First-principles data

RPBE on rescaled r2SCAN geometries run on NiSi (Pnma), free-standing 1.17 nm thick (010) film, 7 atomic layers, with 3.5 F atoms/nm² adsorbed in an ordered layer on the top face, 300 K, current along [001] (remark: not checked against measurements) finished: ballistic conductance per unit width = 6.14 G₀/nm, area-specific ballistic conductance G_bal/A = 0.401 ×10¹⁵ S/m², specific ballistic conductance (G/A) divided by its bulk value = 0.819, conductivity ratio σ/σ_bulk assuming equal, constant relaxation times = 0.509, ballistic conductance normalised by that of the bare film for the same transport direction = 0.903